Calculated properties

| Compound | Symmetry | Theory | Result |
|---|---|---|---|
| RuZn$_{2}$Si | #194 | r2SCAN | mean Bader basin volume (Ru) 19.9 Å³; mean Bader basin volume (Zn) 13.1 Å³; mean Bader basin volume (Si) 12.4 Å³ |
| LaPtZn$_{2}$Ga | #44 | r2SCAN | bulk modulus 94 GPa |
| TiNb$_{3}$Cr$_{8}$ | #156 | r2SCAN | resistivity times mean free path along worst axis 25.2 ×10⁻¹⁶ Ω m²; spin polarisation of current -5 % |
| Na$_{3}$CuSb$_{3}$ | #12 | r²SCAN+rVV10 | formation energy -0.3 eV per atom |